{"formula": "LiBaSrMg2AlN4(1 0 1) surface", "sg": "P2_1/m", "xc": "r2SCAN meta-GGA", "specific surface energy [J/m2]": 0.79}